1. In4Ga3N7 [P31], temperature: 600, bands: hse06, carriers: holes, doping: 19: perturbation theory (r2SCAN) ε∞ used in AMSET 7.4
2. KSnSb [P6₃mc], temperature: 300, bands: hse06, carriers: electrons, doping: 19: perturbation theory (r2SCAN) ε∞ used in AMSET 9.8
3. Ca₄SbBr₅ [I4₁/amd], temperature: 300, bands: hse06, carriers: holes, doping: 19: perturbation theory (r2SCAN) ε∞ used in AMSET 4.0
4. Ag₃Sn₂Ge₃P₆ [I-43m], temperature: 600, bands: hse06, carriers: holes, doping: 19: perturbation theory (r2SCAN) ε∞ used in AMSET 21.7
5. ZnAl₂SnSb₄ [I-42m], temperature: 600, bands: hse06, carriers: holes, doping: 19: perturbation theory (r2SCAN) ε∞ used in AMSET 13.0
6. CsPbP [P6₃mc], temperature: 600, bands: hse06, carriers: holes, doping: 19: perturbation theory (r2SCAN) ε∞ used in AMSET 9.1
7. Lu₃Au₃Sb₄ [I-43d], temperature: 600, bands: hse06, carriers: holes, doping: 19: perturbation theory (r2SCAN) ε∞ used in AMSET 23.4
8. NbFeSb half-Heusler, temperature: 300, bands: hse06, carriers: electrons, doping: 19: perturbation theory (r2SCAN) ε∞ used in AMSET 22.0